First-principles data

monoclinic PrS2H2Br [P21/m, #11] by PBEsol, with HSE06's band energies -> electron transport relaxation time τ_e 13 fs, μ_n from full matrix elements, maximum over axes 39 cm²/Vs, n-type Seebeck coefficient magnitude predicted by that model for 10¹⁸ carriers/cm³ 420 uV/K, conduction-band density-of-states mass from the HSE06 band structure 0.69 m_e, weighted electron mobility μ(m*_DOS/m_e)^(3/2) 18 cm²/Vs
rhombohedral HoTlS2 [R-3m, #166] by PBEsol, with HSE06's band energies -> electron transport relaxation time τ_e 9 fs, μ_n from full matrix elements, maximum over axes 23 cm²/Vs, n-type Seebeck coefficient magnitude predicted by that model for 10¹⁸ carriers/cm³ 550 uV/K, conduction-band density-of-states mass from the HSE06 band structure 2.13 m_e, basal-plane electron mobility (tetragonal, trigonal or hexagonal crystal) 15 cm²/Vs, weighted electron mobility μ(m*_DOS/m_e)^(3/2) 53 cm²/Vs